Simulation summary

formula & space group & system & theory & density of states within about 0.2 eV of the Fermi level [states/eV per atom] & spin polarisation near the Fermi level [%] & largest spin moment on one atom [μB] \\
\hline
intermetallic MnRh$_2$Ga(110) surface & Fm-3m, No. 225 & film thickness 10.6 Å & LDA & 0.845 & 47.36 & 3.951 \\